At the PBEsol level, Sn₃C₂Ge in P3m1 shows a density of states within about 0.4 eV of the Fermi energy of 0.161 states/eV per atom.
According to LDA, NiCoRu₂Si₈ in R3m has a density of states within about 0.4 eV of the Fermi energy of 0.350 states/eV per atom.
At the r2SCAN+D3(BJ) level, Bi₈Se₃S in P3m1 shows a density of states within about 0.4 eV of the Fermi energy of 0.429 states/eV per atom.
At the PBE level, Fe₂SSe in C222 shows a density of states within about 0.4 eV of the Fermi energy of 1.208 states/eV per atom and a maximum local spin moment of 2.634 μB.
According to PBE, SnTa₃S₆ in P6₃/mcm (-2.4% biaxial strain in the (11-20) plane) (remark: doubtful) has a density of states within about 0.4 eV of the Fermi energy of 0.247 states/eV per atom.
According to PBE, Ni₃Co₂Si₁₀ in R3̄m (+1.6% biaxial strain in the (0001) plane, other dimensions held) has a density of states within about 0.4 eV of the Fermi energy of 0.240 states/eV per atom.
According to PBE, HgMgO₂ in Amm2 has a density of states within about 0.4 eV of the Fermi energy of 0.091 states/eV per atom.
According to PBE, Ni₉Fe₂Mn in Cmmm (+1.5% biaxial strain in the (100) plane) has a density of states within about 0.4 eV of the Fermi energy of 0.799 states/eV per atom, a spin polarisation near the Fermi level of -36.34 % and a maximum local spin moment of 3.225 μB.
At the r2SCAN level, Ni₂Co₃Si₁₀ in C2/m shows a density of states within about 0.4 eV of the Fermi energy of 0.195 states/eV per atom.
According to PBE, Ni₅S₈ in C2/m (+2% biaxial strain in the (001) plane) has a density of states within about 0.4 eV of the Fermi energy of 0.587 states/eV per atom, a total energy per atom referenced to zero strain of 4.309 meV atom⁻¹ and an average of the two in-plane principal stresses (tension taken as positive) of 2.281 GPa.
At the r2SCAN level, iron monophosphide in Pnma (on the lattice of FeAs) (remark: doubtful: the average over energy may be far from the value at the Fermi level itself, and can even change the other way) shows a density of states within about 0.4 eV of the Fermi energy of 0.291 states/eV per atom.
At the PBE level, Nb2WMoSe8 in Pmm2 (-0.75% uniaxial strain along [001]) (remark: doubtful: the average over energy may be far from the value at the Fermi level itself, and can even change the other way) shows a density of states within about 0.4 eV of the Fermi energy of 0.470 states/eV per atom.